First-principles data

Calculations on samarium manganese rhodium oxide (Sm2MnRhO6) in No. 14 (element: O) with r2SCAN+U yield a formation energy of a surface O vacancy of 3.44 eV.
With HSE06, we obtain for cerium thorium oxide (CeThO4) in No. 186 a calculated energy band gap of 3.11 eV.
With r²SCAN, we obtain for La4Cu3Ge2O6 in No. 164 an E_f of -2.29 eV/atom.
Calculations on lithium nickel oxide (Li2Ni23O24) in No. 10 with r²SCAN yield a magnetic moment per atom of 0.04 Bohr magnetons per atom.
Calculations on potassium arsenide (K5As4) in No. 12 with r2SCAN+rVV10 yield an E_f of -0.59 eV/atom. Measurements on it find a formation enthalpy of -452.7 kJ/mol (298 K).
With r2SCAN+D4, we obtain for LiBiO2(OH)2 in No. 6 a crystallographic density Dx of 5.62 g cm⁻³ and a signed distance to the hull of all other phases (positive above) of 84 meV atom⁻¹.
With r²SCAN, we obtain for Pd12ZnSb3 in P4/mmm a G-modulus of 53 GPa and a modulus of elasticity in tension of 142 GPa.
With r²SCAN, we obtain for lead scandium niobium oxide (Pb4ScNb3O13) in No. 160 a crystallographic density Dx of 7.48 g cm⁻³, a signed distance to the hull of all other phases (positive above) of 7 meV atom⁻¹ and an atomisation energy per atom of 5.87 eV/atom.